First-principles data

Mo self-diffusion along the Σ5 (001) twist grain boundary in bcc Mo was studied in r2SCAN (remark: this method missed its lab check), where its vacancy formation energy Ev^f (Mo) equals 1.40 eV and its molybdenum self-interstitial formation energy equals 2.04 eV.

Within PBEsol, Mo self-diffusion along the coincidence interface of Mo(110) with Si-terminated 3C-SiC(111) (6:5 coincidence cell, rotation angle 19.5°, SiC strained by 2.3% and 0.2%) (remark: the same calculation in r2SCAN missed its lab check; an idealized interface) is found to have a vacancy formation energy Ev^f (Mo) of 1.20 eV and a molybdenum self-interstitial formation energy of 2.11 eV.

Mo self-diffusion along the coincidence interface of Mo(110) with bcc Ta(110) (9:8 lattice match, 19.5° rotation, strains of 1.1% and 1.1% in Ta) was studied in RPBE (remark: the same calculation in r2SCAN missed its lab check; an idealized interface; metastable, as the host can rebuild around the defect; an atom of the conductor has entered the other material), where its vacancy formation energy Ev^f (Mo) equals 1.76 eV.